{"compound": "Ir_6 cluster on hydroxylated α-Al2O3(0001) with 15.3 bridging OH groups per nm²", "system": "putative global minimum, unreacted with the surface", "method": "r²SCAN+rVV10", "remark": "this method missed its lab check", "binding energy per atom against isolated adatoms (positive if bound) [eV]": 3.07, "energy to detach one atom as an isolated adatom [eV]": 4.51, "energy per atom relative to the bulk metal [eV]": 3.10, "binding energy per atom against free atoms (positive if bound) [eV]": 4.47, "energy to split into adsorbed clusters of 4 and 2 atoms [eV]": 4.55, "energy to split into adsorbed clusters of 3 and 3 atoms [eV]": 5.12}
{"compound": "cluster of 4 Al atoms on Al(111)", "system": "putative global minimum, unreacted with the surface", "method": "PBEsol", "remark": "the same calculation in r2SCAN+rVV10 missed its lab check", "binding energy per atom against isolated adatoms (positive if bound) [eV]": 0.42, "energy to detach one atom as an isolated adatom [eV]": 0.62, "energy per atom relative to the bulk metal [eV]": 0.42, "binding energy per atom against free atoms (positive if bound) [eV]": 3.39, "energy to split into adsorbed clusters of 2 and 2 atoms [eV]": 0.85}
{"compound": "Zn4/W(110)", "system": "putative global minimum, unreacted with the surface", "method": "PBEsol", "remark": "the same calculation in r2SCAN+rVV10 missed its lab check", "binding energy per atom against isolated adatoms (positive if bound) [eV]": 0.20, "energy to detach one atom as an isolated adatom [eV]": 0.34, "energy per atom relative to the bulk metal [eV]": -0.44, "binding energy per atom against free atoms (positive if bound) [eV]": 2.03, "energy to split into adsorbed clusters of 2 and 2 atoms [eV]": 0.44}
{"compound": "2-atom Rh nanocluster on β-Si3N4(10-10) whose surface holds 4.5 NH2 and 4.5 NH per nm²", "system": "putative global minimum, unreacted with the surface", "method": "r²SCAN+rVV10", "remark": "this method missed its lab check; an atom lies within the surface; may include a change of the surface itself", "binding energy per atom against isolated adatoms (positive if bound) [eV]": 0.38, "energy to detach one atom as an isolated adatom [eV]": 0.77}